Hf0.5Zr0.5O2 (Pca2₁), (011) layer strained biaxially by +3%, random alloy modelled by a single Hf16Zr16O64 SQS, no domain walls, long axis as 1 and polarization direction as 3, fluorite taken as the nonpolar reference by LDA (remark: not checked against measurements) → C44 86 GPa, C55 71 GPa, C66 116 GPa